Simulation summary

We ran LAK on r²SCAN geometries on an O atom (bonded to 3 Ga; 3.22 Å from the defect) at an O vacancy with one H 2.5 Å away (charge -1; as H on metal; the missing O was bonded to 3 Ga; the metals nearest to the vacant site are Ga at 1.1 Å, Ga at 1.6 Å, Ga at 2.5 Å, Ga at 3.1 Å and Ga at 3.4 Å) in amorphous Ga2O3 (remark: such values missed their lab check; a learned potential made the glass; metals trap two of the electrons) and found that its ¹⁷O quadrupole coupling C_Q (eQV_zz/h) is 5.66 MHz. We ran PW6B95-D3(BJ) on a saddle from the learned potential OrbMol-v2 on the gas-phase ligand exchange TaBr5 + TiCl4 → TaBr4Cl + TiBrCl3 (remark: not checked against measurements; DFT didn't confirm this saddle) and found that its zero-point-exclusive TS energy relative to the reactants at infinite separation (S = 0 path, elementary step 1 of 2) is -28.7 kJ/mol. When the reaction O-Fe(C5H5)* + N2H4 → O-Fe(NHNH2)* + CpH (co-reactant's ligand exchange; following O-H* + FeCp2 → O-Fe(C5H5)* + CpH; the grafted Fe is bonded to one O and one OH of the surface) on α-cristobalite SiO2(101) with 4.9 single silanols per nm² (1.63 nm² cell) is calculated with ωB97M-V//r²SCAN+rVV10 (remark: r2SCAN+rVV10 missed its lab check on barriers; a lower path may exist), the activation energy from the adsorbed state is 1.72 eV, the ΔE‡ measured from the infinitely separated reactants is 0.70 eV, the reverse barrier height with respect to the products in their adsorbed state is 0.46 eV and the ΔE‡_overall, largest rise from any state to a subsequent one, desorption step included is 1.79 eV. When V_O-Si_Y in cubic Y2O3 (Ia-3) (q = -1, 6-fold coordinated Y site, host Y–O bond lengths 2.25–2.33 Å) is calculated with r²SCAN (remark: such values missed their lab check, which had only other elements), the Y 3d binding energy shift relative to defect-free bulk in the initial-state approximation (single atom 3.0 Å from the defect centre) is -0.05 eV, the initial-state Y 3d core-level binding-energy shift relative to the perfect crystal (single atom 3.1 Å from the defect center, lower value of the 2 inequivalent sites at that distance) is -0.17 eV, the initial-state ΔEB(Y 3d) w.r.t. perfect crystal (one atom at r = 3.1 Å from defect center, higher-valued of 2 site types at this r) is -0.11 eV, the Y 3d binding energy shift relative to defect-free bulk in the initial-state approximation (single atom 3.6 Å from the defect centre) is -0.26 eV, the Y 3d binding energy shift relative to defect-free bulk in the initial-state approximation (single atom 3.7 Å from the defect centre) is -0.18 eV and the Y 3d binding energy shift relative to defect-free bulk in the initial-state approximation (single atom 4.1 Å from the defect centre) is -0.64 eV. When a polar o-phase (Pca21) Hf0.5Zr0.5O2 (111) layer between two grounded Pt (111) contacts (6 cation planes thick, ordered alloy, fcc Pt strained to fit the film, abrupt single-domain model, polarization counted from cubic fluorite, with 1 O added for each outermost cation at its top interface) is calculated with PBEsol on r²SCAN+rVV10 geometries (remark: not checked against measurements; an electrode reconstructed), the polarisation-induced change in mean electron barrier Δφn (both interfaces, up state minus down state) is 0.22 eV. We ran PBEsol ΔSCF on HSE06 geometries on an O atom (bonded to 2 Si at 1.60 to 1.63 Å with an angle of 158°; 4.6 Å from the defect's centre; 1.3 Å into the amorphous SiO2 from the interface) at an O vacancy with added F (charge +1; 5.7 Å into the amorphous SiO2 from the interface) in a stack of amorphous SiO2 film on amorphous InGaZnO4 (remark: atoms' shifts narrowly missed their lab check; one small model of the interface; includes this model's interface dipole) and found that its O 1s BE shift (reference: mean peak position inside the amorphous InGaZnO4, defect absent) is 1.46 eV, its initial-state term of the O 1s XPS chemical shift, measured from the mean peak position within the amorphous InGaZnO4 layer of the model without the defect is -0.10 eV and its final-state contribution to the O 1s core-level shift relative to the mean line inside defect-free amorphous InGaZnO4 is 1.56 eV. When the Si-Si bond of SiHF-Si on an edge of an H-terminated ten-atom silicon cluster (a (100) surface model), oxidized by H2O2 in the presence of F⁻ in water (stepwise oxidation mechanism, with 3 additional explicit waters, etchant as a preformed complex at 1 M) is calculated with B3LYP-D4/C-PCM (remark: this method missed its lab check; B3LYP-D4 and ωB97M-V disagree, so the saddle may be misplaced), the Gibbs free energy increase at 25 °C between the two points that define the ωB97M-V barrier is 39.5 kJ/mol. We ran r²SCAN on WSi2 (C11b), (114)[1-10] symmetric tilt GB, Co on Si site (substitutional at the most compressed Si site, one solute per 0.82 nm²) (remark: not checked against measurements; may not be fully relaxed) and found that its segregation energy E_seg (zero: solute substituting in bulk WSi2, negative: bound) is -0.87 eV. We ran r²SCAN+rVV10 on Hf-doped layered hexagonal Al0.75Sc0.25N with charge-compensating cation vacancies (Hf on 6.25%, vacancies on 2.08% of cation sites), layers held flat (epitaxially strained to the (0001) plane of the wurtzite phase at -1% biaxial strain, single Al32Sc12Hf3N48 SQS) and found that its volume per cation site is 20.69 Å³, its lattice parameter ratio c/a is 1.404 and its σ∥ (mean in-plane stress, tensile positive) is -26.9 GPa. When the etch step (*Ge)2(*GeH)Ge(OH) + HBr(g) → (*Ge)2GeBr(OH) + *GeH2 (HBr breaking the Ge-Ge dimer bond) on OH/H-terminated Ge(100)-(2×1) (one of each per dimer, all OH on one side of the row) (reacting Ge with initial Ge–O 1.80 Å and Ge–Ge 2.44, 2.45, 2.51 Å, 2.51 Å bond cleaved, 1.28 nm² supercell) is calculated with r²SCAN+rVV10, the ZPE(TS) − ZPE(separated reactants) is -0.01 eV and the zero-point energy correction to the reaction energy relative to the separated reactants is 0.06 eV. We ran DD-PBE0 on HSE06 geometries on O_i-Ti_In in bixbyite In2O3 (charge +2, spin 1/2, on the In site with 6 O at a mean 2.19 Å, about C1 symmetry, nucleus: O with 1 O at 1.31 Å, 1 Ti at 2.09 Å and 1 In at 2.29 Å, 1.31 Å from the atom with the most spin) and found that its ¹⁷O isotropic hyperfine coupling constant is -35.7 MHz, its ¹⁷O anisotropic hfi parameter (A∥ − a)/2 is -74.0 MHz, its ¹⁷O CQ is -13.7 MHz and its spin density integrated over the atom's Voronoi cell is 0.415 electrons. When an undercoordinated Si site (one dangling bond, three bonds to Si) occupied by B instead of Si near the interface between a film of HfO2 and its Si(001) substrate (0.7 Å deep in Si, interface 2, bottom Si(001)/HfO2 interface) is calculated with HISS (remark: one site in one model; the same calculation in HSE06 missed its lab check), the (0/-1) charge transition level above the Si VBM is 1.07 eV. We ran r²SCAN on bcc Mo Σ5 (210)[001] symmetrical tilt grain boundary with Rh impurity (solute concentration at the boundary of 1 atom/0.89 nm²) (remark: not checked against measurements; the fracture surfaces are metastable) and found that its solute segregation energy at the fracture surface, lowest-energy site of both surfaces, relative to a substitutional site in bulk Mo (negative means attraction to the surface) is -1.61 eV. We ran HSE on the Ta_Al defect in MgAl2O4 spinel (Fd-3m) and found that its zero-phonon line for hole capture in charge state +1 is 4.12 eV, its reorganization energy for hole capture by the q = +1 defect is 1.26 eV, its mean phonon energy of the q → q + 1 hole-capture transition with q = +1 is 82 meV, its lower limit of the Huang-Rhys parameter for hole capture at q = +1 is 15.3, its classical hole capture barrier (q = +1) is 1.62 eV and its emission peak energy for radiative hole capture in charge state +1 is 2.86 eV. When the reaction Rh(acac)3* → Rh(acac)2* + acac* on Rh(211) precovered with 5.6 O per nm² (1.78 nm² cell, acac: acetylacetonate) is calculated with harmonic transition-state theory on rev-vdW-DF2 (remark: this method missed its lab check on clean surfaces' barriers; DFT didn't follow the whole path; may be too fast, as any rise to the separated fragments isn't counted), the base-10 logarithm of the forward reaction rate constant in s⁻¹ at 200 °C is 2.3, the base-10 logarithm of the forward reaction rate constant in s⁻¹ at 300 °C is 4.4 and the base-10 logarithm of the forward reaction rate constant in s⁻¹ at 400 °C is 5.8. When the Ag_i defect in argutite (GeO2) is calculated with HSE (remark: a lower state may be missing; less sure for a partly filled d or f shell; the host's gap may be too narrow; this method missed its lab check), the (+3/+2) charge transition level above the VBM is 0.66 eV, the (+3/+2) charge transition level below the CBM is 3.11 eV, the (+2/+1) charge transition level above the VBM is 1.65 eV and the (+2/+1) charge transition level below the CBM is 2.13 eV. When the etch step Cl(g) → Cl (on its neighbour Si), with none of the surface's bonds parted (the first reaction of Cl• near the Si-Si back bond of (*Si)2(*SiCl)SiCl; doped with As; As in place of a subsurface Si, two bonds from the site) on Si(100)(2×1)-Cl, one Cl atop each dimer atom (1.18 nm² supercell) is calculated with HSE06-D3(BJ)//r²SCAN+rVV10 (remark: this method missed its lab check on barriers; a lower path may exist; another bond may react more easily; semilocal DFT tends to lower or remove radicals' barriers; the etchant has already bound at the start; the product is barely a minimum; the saddle covers only part of the step; the saddle may be that of another motion), the Eb,rev is 0.02 eV. We ran r²SCAN on P_In-Mg_In in zinc-blende InP (charge -1, C1 symmetry, local vibrational mode: the 2nd highest of 14 found about its light atoms) (remark: further local modes may be missing) and found that its harmonic vibrational wavenumber is 392 1/cm and its ω_harm (64-site cell, 1 k-point) is 392 1/cm. When the reaction SiH3N(CH3)2* → N(CH3)2* + SiH3* on Si-terminated tetragonal MoSi2(112) precovered with 2.4 (CH3)3CN per nm² (supercell area of 1.65 nm²) is calculated with harmonic transition-state theory on r²SCAN+rVV10//rev-vdW-DF2 (remark: the same calculation in rev-vdW-DF2 missed its lab check on clean surfaces' barriers; DFT didn't follow the whole path; may be too fast, as any rise to the separated fragments isn't counted), the base-10 logarithm of the forward reaction rate constant in s⁻¹ at 200 °C is -2.0, the base-10 logarithm of the forward reaction rate constant in s⁻¹ at 300 °C is 0.0, the base-10 logarithm of the forward reaction rate constant in s⁻¹ at 400 °C is 1.5 and the log10 of the reactive sticking coefficient at 300 °C, neglecting site blocking by the layer is -13.0. When a Zn atom (bonded to 4 O; 3.82 Å from the defect) at interstitial H (charge -1; as a hydroxyl; nearest metals Ga at 2.3 Å, Zn at 2.4 Å, Ga at 2.5 Å, Ga at 2.5 Å and Zn at 2.7 Å) in amorphous oxide of Ga and Zn in the atomic ratio 2:1 is calculated with HSE06 on r²SCAN geometries (remark: such values missed their lab check; a learned potential made the glass; metals trap two of the electrons; includes a lasting rearrangement of the glass), the ⁶⁷Zn C_Q is -5.0 MHz. When Ta on Hf's site in HfO2 (Pca21) (charge -1, spin 1, about C1 symmetry, nucleus: O with 2 Hf at 2.08 Å and 1 Ta at 2.12 Å, 2.12 Å from the atom with the most spin) is calculated with DD-PBE0 on HSE06 geometries (remark: the electron may be partly the host's own), the ¹⁷O isotropic hyperfine coupling constant is 3.72 MHz, the ¹⁷O anisotropic hfi parameter (A∥ − a)/2 is 1.16 MHz, the ¹⁷O CQ is 2.02 MHz and the spin density integrated over the atom's Voronoi cell is 0.068 electrons. When the gas-phase dissociation CoCp(CO)(py)⁺ → CoCp(py)⁺ + CO (py: pyridine) is calculated with ωB97M-V//ωB97X-D3(BJ) (remark: not checked against measurements), the reaction energy for dissociation at 0 K is 0.95 eV. We ran r²SCAN with semicore states on the 99 O atoms in amorphous In-Ga-Zn oxide (In:Ga:Zn = 1:2:1) (defect-free, quenched sample 6) (remark: such values missed their lab check; a learned potential made the glass) and found that its mean absolute C_Q(¹⁷O) (all sites) is 4.36 MHz, its average absolute ¹⁷O NQCC (C_Q) across the 71 sites bonded to 3 metal cations is 5.00 MHz and its average absolute ¹⁷O NQCC (C_Q) across the 28 sites bonded to 4 metal cations is 2.74 MHz. We ran r²SCAN+rVV10 on the band of the bend of OH bonded to Ga (one mode per cell) at the reacting site before the step O-H* + Si2Cl6 → O-Si(SiCl3)Cl2* + HCl (SiCl3 = trichlorosilyl) on a-InGaZnO4 surface at a coverage of 6.9 OH/nm² (1.2 nm² surface cell) (remark: not checked against measurements; one small patch, and a learned potential made the glass) and found that its out-of-plane IR intensity per cell is 15 km/mol.